r2SCAN+rVV10 gives the reaction SiMe3(NMe2) → SiMe3* + NMe2* (opening one of the surface's Si-O bonds; SiMe3(NMe2) = (dimethylamino)trimethylsilane) on amorphous SiO2 with Si-bound CH3 groups at an areal density of 4.1 nm⁻² (1.45 nm² cell) (remark: an unconfirmed saddle; one patch of a glass that a learned potential made; the slab may have a lower form) a Si-O distance at the transition state (a bond that the reaction forms) of 1.71 Å, a N-Si distance at the transition state (a bond that the reaction forms) of 1.77 Å, a Si-N distance at the transition state (a bond that the reaction breaks) of 2.62 Å, a O-Si distance at the transition state (a bond that the reaction breaks) of 2.21 Å and a lower bound on the transition state's imaginary frequency of 44 cm-1.